Calculated properties

[GGA-PBEsol] Pb2CdSn2S5 (R-3m): atomic volume = 23.7 Å³ per atom
[HSE06] Ta2Ti2CN (P3m1): near-Fermi-level density of states (DOS, window half-width ≈ 0.2 eV) = 0.476 states/eV per atom